Calculations on triclinic K3Sb4O10(BO3) (P-1) with DFT-r2SCAN yield an energy offset between the first and second valence bands of 0.02 eV.
With DFT-r2SCAN, we obtain for hexagonal Y3IrAl3SnSi (P-6) a volume-specific absorption cross-section σ_abs/V of a small sphere in H₂O (400–700 nm) of 10 μm²/μm³ and a volume-specific absorption cross-section σ_abs/V of a small sphere in H₂O (700–1350 nm) of 3.4 μm²/μm³.
Calculations on tetragonal LaRhAl4Ge2 (P4/mmm) with DFT-r2SCAN yield a bare Drude plasma energy of 3.32 eV, a smallest eigenvalue of the unscreened plasma frequency tensor of 2.61 eV, a lowest plasmon energy ħω_pl of 15.63 eV, a solar absorptance at zero transmittance of 44 %, a light transmittance τv of a 10 nm layer of 21 % and a width of the hyperbolic region of 0.00 eV.
Calculations on orthorhombic Sc2NiSn6 (Cmmm) with DFT-r2SCAN yield a principal component of the electric field gradient at the scandium site of -0.35 ×10²¹ V/m², an EFG asymmetry parameter η at the Sc site of 0.89, a Sc quadrupolar coupling constant CQ (absolute value) of 1.88 MHz, a highest-frequency Sc NQR line of 0.368 MHz, a principal component of the electric field gradient at the nickel site of -1.54 ×10²¹ V/m² and an EFG asymmetry parameter η at the Ni site of 0.22.